compound & space group & method & computed E$_g$ (direct) [eV] \\
\hline
rhombohedral BaSr$_2$Ga$_4$O$_9$ & R32 & HSE06 & 3.990 \\
Sc2AlN3 & Immm & HSE06 & 2.891 \\